{"compound": "(110) HfTi2AlN surface", "space_group": "Cmcm, no. 63", "system": "11.9 Å thick", "method": "DFT-PBEsol", "computed bandgap [eV]": 0.00}
{"compound": "BaFeO6I", "space_group": "P312, no. 149", "system": "neutral vacant O site, 27-atom supercell", "method": "r2SCAN+rVV10", "remark": "not the ground state", "net μ_spin per cell [Bohr magnetons]": 15, "largest atomic spin magnetic moment [Bohr magnetons]": 4.009}
{"compound": "(001) YAl surface", "space_group": "Cmcm, no. 63", "system": "11.0 Å thick", "method": "DFT-r2SCAN", "density of states within about 0.2 eV of the Fermi energy [states/eV per atom]": 0.742}
{"compound": "Mo2SSeTe2", "space_group": "Pm, no. 6", "system": "neutral interstitial Cu atom, 36-atom supercell", "method": "rVV10", "computed max. energy gap near EF [eV]": 0.462, "computed energy separation between the highest filled and lowest empty states [eV]": 0.000}
{"compound": "La2Sc", "system": "(110) thin film, ~10 Å thick, outermost La replaced by Ag", "method": "DFT-PBEsol", "mean nearest-neighbor separation [Å]": 2.905, "thickness d from the bottommost to the topmost atom [Å]": 6.763, "distance from a substituted site to the nearest host atom in the film [Å]": 2.712}
{"compound": "(10-10) Sc3Pd2Ni surface", "space_group": "P-3m1, no. 164", "system": "7.9 Å thick", "method": "DFT-HSE06", "remark": "doubtful: it includes the strain energy of another functional's geometry", "surface energy per unit area [J m⁻²]": 1.45}
{"compound": "Fr3Bi", "system": "(110) film, about 10 Å thick, with Li for the outermost Fr", "method": "DFT-HSE06", "work function [eV]": 3.07}
{"compound": "Co2Pt5Ni3", "space_group": "C2/m, no. 12", "method": "DFT-PBEsol", "atomic volume [A^3/atom]": 12.9}
{"compound": "TiWCN", "space_group": "P3", "system": "neutral W vacancy (next to 3 C and 3 N), 36-atom cell, from the pure elements", "method": "DFT-r2SCAN", "remark": "doubtful: the cells may differ in a second way, such as a distortion that only some of them made, so their differences needn't come from the stated change", "defect formation energy [eV]": 6.11}
{"compound": "WTi7Si5Ge3", "space_group": "Pm, no. 6", "method": "DFT (LDA)", "density of states within about 0.4 eV of the Fermi energy [states/eV per atom]": 0.634}
{"compound": "ScAuAgGa", "system": "(110) thin film, ~9 Å thick, outermost Ag replaced by Cu", "method": "DFT-PBEsol", "work function [eV]": 4.01}
{"compound": "(110) TaPt5 surface", "space_group": "C2/m, no. 12", "system": "14.1 Å thick", "method": "DFT-r2SCAN", "work function [eV]": 5.34}
{"compound": "chalcopyrite CuAlS2", "space_group": "I-42d, no. 122", "system": "substitutional Sb on the Cu site, 1/10 substitution", "method": "DFT-r2SCAN", "substitutional energy [eV]": 3.47}
{"compound": "(001) Pd2AsSe surface", "space_group": "P2_1/c, no. 14", "system": "8.5 Å thick", "method": "DFT-r2SCAN", "surface energy per unit area [J m⁻²]": 0.82}
{"compound": "corundum-type Ga2O3", "method": "HISS", "computed max. energy gap near EF [eV]": 5.811, "computed energy separation between the highest filled and lowest empty states [eV]": 5.811, "experiment": "band gap = 5.1 eV (α, corundum)"}
{"compound": "Sc2CoSiGe", "space_group": "C2/m, no. 12", "method": "DFT-PBEsol", "density of states within about 0.4 eV of the Fermi energy [states/eV per atom]": 0.653}
{"compound": "Zr3Pd5", "space_group": "P4/mmm, no. 123", "system": "substitutional Au on the Pd site (site 2 of 3), 1/20 substitution", "method": "r2SCAN+SOC", "density of states within about 0.4 eV of the Fermi energy [states/eV per atom]": 0.553}
{"compound": "Pb7SeTe6", "space_group": "I4/mmm", "method": "r2SCAN+rVV10", "computed max. energy gap near EF [eV]": 0.794, "computed energy separation between the highest filled and lowest empty states [eV]": 0.794}
{"compound": "Sc2Ir", "space_group": "Fd-3m", "method": "AM05", "density of states within about 0.4 eV of the Fermi energy [states/eV per atom]": 0.813}
{"compound": "ScPt3Ga3", "space_group": "R-3, no. 148", "method": "MACE-MPA-0 (machine-learned potential)", "lowest Γ-point phonon frequency excluding acoustic modes (imaginary reported as negative) [1/cm]": 58.83}
{"compound": "SrWF5", "space_group": "C2/c, no. 15", "system": "substitutional Mo on the W site, 1/4 substitution", "method": "r2SCAN+D3(BJ)-ATM", "net μ_spin per cell [Bohr magnetons]": 12, "largest atomic spin magnetic moment [Bohr magnetons]": 1.942}
{"compound": "Ce2CoIr3B4C2", "space_group": "C222, no. 21", "method": "DFT-r2SCAN", "density ρ [g/cc]": 11.06, "mean nearest-neighbor separation [Å]": 1.922, "cell length a [Å]": 5.354, "lattice parameter b [Å]": 10.29, "c-axis length [Å]": 5.356, "mean nearest-neighbour (NN) distance of iridium for a coordination number of 4 [Å]": 2.179}
{"compound": "argutite (GeO2)", "system": "substitutional Ta on the Ge site, 1/8 substitution", "method": "DFT-HSE06", "remark": "doubtful: differences from other cells or methods may come from unequal k-meshes, smearings or other settings", "largest atomic spin magnetic moment [Bohr magnetons]": 0.446}
{"compound": "theta-TaN", "space_group": "P-6m2", "system": "V substituting for Ta, 1 in 18", "method": "r2SCAN+SOC", "density of states within about 0.4 eV of the Fermi energy [states/eV per atom]": 0.042}
{"compound": "BaNbP2O8", "space_group": "P-3m1, no. 164", "method": "SevenNet-0 (machine-learned potential)", "bulk modulus [GPa]": 64}
{"compound": "LaTaSi3", "space_group": "P6_3/mmc, no. 194", "method": "PET-OMAD-S (machine-learned potential)", "c44 [GPa]": 59.11, "ν_VRH": 0.264, "longitudinal sound velocity vl (polycrystalline) [km/s]": 5.503, "transverse wave speed cT in a polycrystalline solid [km/s]": 3.117, "Debye characteristic temperature from elastic data [K]": 388.3}
{"compound": "Sc2Zr3Zn2", "space_group": "R3m, no. 160", "method": "SevenNet-l3i5 (machine-learned potential)", "G_Hill [GPa]": 16.00, "E_VRH [GPa]": 44.41, "c11 [GPa]": 84.60, "c12 [GPa]": 47.57, "c13 [GPa]": 50.24, "c33 [GPa]": 148.8}
{"compound": "Rh2Al2Si", "space_group": "P-3m1", "method": "DFT-r2SCAN", "atomic volume [A^3/atom]": 14.8}
{"compound": "Sc2Se3", "space_group": "Fddd, no. 70", "method": "DFT-r2SCAN", "ΔEf [eV atom⁻¹]": -1.98}
{"compound": "KPO2F2", "space_group": "Pnma, no. 62", "system": "substitutional Si on the P site, 1/4 substitution", "method": "PBEsol+D3(BJ)", "net μ_spin per cell [Bohr magnetons]": 1, "largest atomic spin magnetic moment [Bohr magnetons]": 0.501}
{"compound": "Sr3MnN3", "space_group": "P6_3/m, no. 176", "method": "DFT-r2SCAN", "total magnetic moment per atom [μB per atom]": 0.29}
{"compound": "CrRh6Ga", "space_group": "P4/mmm, no. 123", "method": "DFT-r2SCAN", "density of states within about 0.4 eV of the Fermi energy [states/eV per atom]": 0.915, "spin polarisation in the vicinity of the Fermi level [%]": 17.52, "largest atomic spin magnetic moment [Bohr magnetons]": 2.331}